Compound & Symmetry & System & Theory & Remark & Result \\
\hline
transition structure for gas-phase silyl-group transfer between IrCl(CO)$_{3}$ and Si$_{2}$Cl$_{6}$ to form Ir(SiCl$_{3}$)(CO)$_{3}$ and SiCl$_{4}$ & - & singlet path, step 1 of 2 & ωB97X-D3(BJ) & - & Ir-Cl distance (bond that the reaction breaks) 2.35 Å; Ir-Cl Mayer bond order (bond that the reaction breaks) 0.75; Si-Si distance (bond that the reaction breaks) 2.50 Å; Si-Si Mayer bond order (bond that the reaction breaks) 0.81; Ir-Si distance (bond that the reaction forms) 2.49 Å; Ir-Si Mayer bond order (bond that the reaction forms) 0.51 \\
InP & - & W$_{\mathrm{In}}$, net spin 2 μB at charge +1 and 1 μB at charge 0 & r²SCAN & such energies were too low in their lab check & vertical photoionization energy (electron release from charge 0) 0.14 eV; vertical emission energy if radiative (hole capture at charge 0) 0.89 eV \\
molybdenum (211) surface, bare before adsorption, with 1.0 × 10¹⁴ N atoms/cm² adsorbed & - & reaction 1/2 N2(g) → N(surface), 0.97 nm² cell & rev-vdW-DF2//r2SCAN+rVV10 & r2SCAN+rVV10 missed its lab check; r2SCAN+rVV10's magnetism here may be an artefact & mean reaction energy (from zero up to this coverage) -1.46 eV \\
ZrHfO$_{4}$ & Pc & Y$_{\mathrm{Zr}}$–La$_{\mathrm{Hf}}$, polar orthorhombic phase, Hf and Zr in alternate (001) planes, charge 0 & r²SCAN & such values missed their lab check & initial-state O 1s binding-energy shift from the perfect crystal (one atom 1.3 Å from the defect's centre) -0.44 eV; initial-state O 1s binding-energy shift from the perfect crystal (one atom 1.6 Å from the defect's centre) 0.09 eV; initial-state O 1s binding-energy shift from the perfect crystal (one atom 2.5 Å from the defect's centre) -0.32 eV; initial-state O 1s binding-energy shift from the perfect crystal (one atom 2.8 Å from the defect's centre) -0.28 eV; initial-state O 1s binding-energy shift from the perfect crystal (one atom 2.9 Å from the defect's centre) -0.15 eV; initial-state O 1s binding-energy shift from the perfect crystal (one atom 3.0 Å from the defect's centre) -0.22 eV \\
wurtzite GaN & P63mc & P on N's site next to a vacancy of N, charge -1, Cs symmetry, local vibrational mode: the highest of 3, mainly a stretch of Ga-P, in a phonon gap & r²SCAN & its lab check passed, but had no case like this & harmonic wavenumber 454 cm-1 \\
clean W(110) surface & - & Cl atom (bonded to Al, and to W of the surface) of intact adsorbed AlMe2Cl, coverage 0.88 per nm² & r2SCAN+rVV10 & at best metastable, as a reacted form is lower & bond length Cl-Al 2.33 Å; bond length Cl-W (to the surface) 2.53 Å; height above the adsorbate-free surface's top heavy atom 2.5 Å \\
Al$_{3}$InP$_{4}$ & P-43m & Rh$_{\mathrm{Al}}$, an ordered alloy & G0W0@r2SCAN + r2SCAN relaxation energies & less sure for a partly filled d or f shell; the host's gap may be too narrow; a doubtful quasiparticle; not converged with the cell's size; not checked against measurements & transition level above valence band (+1/0) 0.92 eV \\
monoclinic HfO2 & P21/c & Ba on Hf's site next to Ta on Hf's site, in its lowest form at each charge & HSE06 & the spin is unsure; the pair may not be bound; the supercell may bias an open shell's anisotropy; not checked against measurements & slope of the formation energy with tensile biaxial strain in the (001) plane (charge -3, Fermi level at the valence band top) -481 meV/%; slope of the formation energy with tensile strain under uniaxial stress along [100] (charge -3, Fermi level at the valence band top) -245 meV/% \\
perovskite SrTiO3 with 4 Bi for Sr and 4 Sc for Ti in 8 formula units & - & one quasi-random cell, stress-free, space group Cc, pseudocubic axes a ≤ b ≤ c, single domain at 0 K and fixed strain & PBEsol & the same calculation in r2SCAN+rVV10 missed its lab check; the cell is polar, so this may be a frozen ferroelectric's response; omits the quantum motion that keeps real SrTiO3 non-polar & permittivity between fields of ±1 MV/cm (along a) 54.0; polarization induced by 1 MV/cm (along a, in the stiffer sense) 4.59 μC/cm²; energy density stored at 1 MV/cm (along a, in the stiffer sense) 2.28 J/cm³; polarization induced by 1 MV/cm (along a, in the softer sense) 4.79 μC/cm²; energy density stored at 1 MV/cm (along a, in the softer sense) 2.43 J/cm³ \\
ZnInGaO4 & R3m & Fe on In's site, ordered model, neutral, 5 unpaired electrons & PBEsol (partly with r2SCAN force constants) + T-matrix & not checked against measurements; leaves out scattering by the defect's spin or reorientation; the real, disordered material conducts heat much less well & lowest resonant phonon-scattering frequency (sharp or broad, from the scattering phase shifts) 3.0 THz \\
CuAu-type GaInAs$_{2}$ & - & S$_{\mathrm{As}}$–Be$_{\mathrm{Ga}}$, an ordered alloy, in its lowest form at each charge & DD-r2SCAN & not checked against measurements & relaxation volume (charge 0) -17.0 Å³; slope of the formation energy with tensile biaxial strain in the (001) plane (charge 0) 72 meV/%; slope of the formation energy with tensile strain under uniaxial stress along [100] of the tetragonal cell (charge 0, minimum over orientations) 31 meV/%; slope of the formation energy with tensile strain under uniaxial stress along [100] of the tetragonal cell (charge 0, maximum over orientations) 40 meV/% \\
P42/nmc tetragonal Hf$_{0.5}$Zr$_{0.5}$O$_{2}$:(La,Cl), La on 6.25% of cation sites, Cl on 3.12% of anion sites & - & stress-free, one quasi-random Hf15Zr15La2O62Cl2 cell & r2SCAN+rVV10 & the tetragonal cell is distorted, and is tetragonal only on average & mean Bader charge of La 2.16 e; mean Bader charge of Hf 2.73 e; mean Bader charge of Zr 2.67 e; mean Bader charge of Cl -0.71 e; mean Bader charge of O -1.35 e \\